Formula  Case  Theory  Remark  Segregation energy from a substitutional site in bulk Ru (negative if bound) [eV]
Ar solute at the (10-11)[1-210] symmetrical tilt grain boundary in hcp Ru  solute on the Ru site 1.9 Å away from the interface plane, boundary area of 0.66 nm² per solute atom  r²SCAN  this method missed its lab check  -0.43